{"formula": "In2 O3", "sg": "Cmc21", "experimental value": "In2 O3 (Ia-3): band gap 2.6 eV", "xc": "DD-PBE0", "calculated minimum direct band gap [eV]": 3.781}
{"formula": "Hg2 La3 Sn4", "sg": "C2/m", "xc": "DFT (r2SCAN)", "average DOS within approximately ±0.2 eV of the Fermi level [states/eV per atom]": 0.354, "G_Hill [GPa]": 31.38, "Young's modulus E in the Hill approximation [GPa]": 79.47, "Poisson's ratio ν_H in the Hill approximation": 0.267, "v_L (polycrystal) [km s⁻¹]": 3.499, "aggregate shear-wave velocity V_S [km s⁻¹]": 1.974}
{"formula": "MgFeRh4Al2", "sg": "P4/mmm", "xc": "hybrid DFT (HSE06)", "lowest Γ-point phonon frequency excluding acoustic modes (imaginary reported as negative) [cm⁻¹]": 149.8}
{"formula": "C18H10Cl2O2S2", "sg": "P-1", "case": "-3.6% uniaxial strain along [100], other dimensions held", "xc": "r2SCAN+D3(BJ)", "lowest Γ-point phonon frequency excluding acoustic modes (imaginary reported as negative) [cm⁻¹]": 62.01}
{"formula": "RhPdIn2", "sg": "Fm-3m", "xc": "DFT-PBEsol", "average volume per atom [Å³/atom]": 17}
{"formula": "In1 O7 Ru2 Y1", "sg": "Imma", "xc": "DFT (r2SCAN)", "remark": "not the ground state", "lattice parameter a [angstrom]": 7.058, "lattice parameter b [angstrom]": 7.199, "lattice parameter c [angstrom]": 10.06, "density [g/cm^3]": 6.725, "average nearest-neighbor distance [angstrom]": 2.030}
{"formula": "Cd2 In1 Na1 S4", "sg": "Pmm2", "xc": "B1WC", "median of the energy distribution of optical transitions [eV]": 6.518}
{"formula": "Co3 Fe3 Hf4 Mn2", "sg": "R-3m", "xc": "DFT (r2SCAN)", "remark": "doubtful: it includes the strain energy of another functional's geometry", "energy relative to the P-1 ordering [meV atom⁻¹]": -7.313}
{"formula": "Al1 W1 Zr2", "sg": "P4/mmm", "case": "on the lattice of Ti2WAl", "xc": "DFT (r2SCAN)", "C13 [GPa]": 190.9, "C33 [GPa]": 304.6, "C44 [GPa]": 99.43, "Poisson's ratio ν_H in the Hill approximation": 0.342, "v_L (polycrystal) [km s⁻¹]": 5.914, "aggregate shear-wave velocity V_S [km s⁻¹]": 2.898}
{"formula": "C4 Nb1 Zr4", "sg": "I4/m", "xc": "HSE12s", "incompressibility [GPa]": 208}
{"formula": "Co2 Hf1 Ni1 O6", "sg": "R3", "case": "+1.6% biaxial strain in the (0001) plane", "xc": "HISS", "orientationally averaged effective hole mass (harmonic average) [m_0]": 6.056, "maximum local spin moment [μ_B]": 1.751}
{"formula": "Al1 Au1 Hf2", "sg": "I4/mmm", "xc": "DFT (r2SCAN)", "C13 [GPa]": 115.7, "C33 [GPa]": 213.1, "C44 [GPa]": 89.36, "Poisson's ratio ν_H in the Hill approximation": 0.355, "v_L (polycrystal) [km s⁻¹]": 3.868, "aggregate shear-wave velocity V_S [km s⁻¹]": 1.831}
{"formula": "C3 Mo2 Ti2", "sg": "R-3m", "xc": "DFT-PBEsol", "ΔH_f [eV per atom]": -0.4}
{"formula": "Ba2 Bi2 O7", "sg": "C2/m", "case": "-3.6% biaxial strain in the (010) plane, other dimensions held", "xc": "PET-MAD-S 1.6 (machine-learned potential)", "strain energy per atom [meV atom⁻¹]": 23.00, "average in-plane stress (tensile positive) [GPa]": -5.149}
{"formula": "C12H12S4", "sg": "P21/c", "case": "at 2 GPa", "xc": "r2SCAN+D3(BJ)", "orientationally averaged effective hole mass (harmonic average) [m_0]": 0.701}
{"formula": "P2 Si1 Zn1", "sg": "Aem2", "experimental value": "P2 Si1 Zn1 (I-42d): smallest direct gap 2.96 eV (298 K)", "xc": "B1WC", "calculated minimum direct band gap [eV]": 1.045}
{"formula": "Al2 Au2 Ni2 Ta1 Zr1", "sg": "P3m1", "xc": "MS-PBEl", "average volume per atom [Å³/atom]": 16}
{"formula": "Ga4 In2 S3 Te3", "sg": "Cm", "case": "+6.75% shear strain between [010] and [001]", "xc": "optB88-vdW", "calculated band-gap energy [eV]": 0.8}
{"formula": "As3 Bi1 C2 Y8", "sg": "Amm2", "xc": "PET-OMat-S (machine-learned potential)", "lowest Γ-point phonon frequency excluding acoustic modes (imaginary reported as negative) [cm⁻¹]": -44.34}
{"formula": "Mo1 Si1 Ta1", "sg": "P-62m", "xc": "OFR2", "average DOS within approximately ±0.2 eV of the Fermi level [states/eV per atom]": 0.344}
{"formula": "Ti2PSb", "sg": "P63/mmc", "case": "-2% uniaxial strain along [11-20]", "xc": "PET-OMat-S (machine-learned potential)", "strain energy per atom [meV atom⁻¹]": 3.379, "uniaxial stress σ (positive in tension) [GPa]": -2.921}
{"formula": "Ba1 O6 Pb4 Sr1", "sg": "Amm2", "xc": "SevenNet-l3i5 (machine-learned potential)", "average volume per atom [Å³/atom]": 22}
{"formula": "C6H11NO5", "sg": "P1", "xc": "r2SCAN+D3(BJ)", "lattice parameter a [angstrom]": 5.390, "lattice parameter b [angstrom]": 5.789, "lattice parameter c [angstrom]": 6.504, "density [g/cm^3]": 1.616, "average nearest-neighbor distance [angstrom]": 1.078}
{"formula": "In1 Pd2 Te1", "sg": "P-6m2", "xc": "DFT (r2SCAN)", "ΔH_f [eV per atom]": -0.5}